I adatom on Ir(111) already carrying 2.9 PF3 species/nm², 1.03 nm² cell
functional: r2SCAN+rVV10//rev-vdW-DF2
remark: the same calculation in rev-vdW-DF2 missed its lab check on clean surfaces
adsorption energy E_ads (negative = bound): -3.27 eV
ΔE_ads relative to the clean surface (positive = weaker adsorption): 0.08 eV